| crystal | case | theory | remark | shortest edge length of the pseudo-cubic unit cell [Å] | intermediate pseudocubic lattice parameter [Å] | max(apc, bpc, cpc) [Å] |
|---|---|---|---|---|---|---|
| Ca-doped polar orthorhombic HfO2 (Pca2₁) with Ca on 3.12% of cation sites and charge-compensating vacancies on 1.56% of O sites | clamped to the polar phase's (001) plane at +2% biaxial strain, in its own lowest orientation, one quasi-random Hf31CaO63 cell | r²SCAN+rVV10 | not checked against measurements | 4.966 | 5.122 | 5.340 |
| Ge-doped tetragonal Hf0.5Zr0.5O2 (P42/nmc) with 6.25% of the cation sites substituted | clamped to the polar phase's (001) plane at -2% biaxial strain, in its own lowest orientation, one quasi-random Hf15Zr15Ge2O64 cell | LDA | not checked against measurements | 4.877 | 5.058 | 5.110 |
| antipolar orthorhombic (Pbca) Hf0.5Zr0.5O2 doped with 6.25 cat.% Y, charge-compensated by oxygen vacancies on 1.56% of the O sites | clamped to the polar phase's (001) plane at +1% biaxial strain, in its own lowest orientation, one quasi-random Hf15Zr15Y2O63 cell | LDA | not checked against measurements | 4.951 | 5.062 | 5.259 |
| tetragonal (P42/nmc) Hf0.5Zr0.5O2 co-doped with 6.25 at.% La and 6.25 at.% Ta (cation basis) | clamped to the polar phase's (001) plane at 0% biaxial strain, in its own lowest orientation, one quasi-random Hf14Zr14La2Ta2O64 cell | PBEsol | not checked against measurements; the tetragonal cell is distorted, and is tetragonal only on average | 5.072 | 5.098 | 5.263 |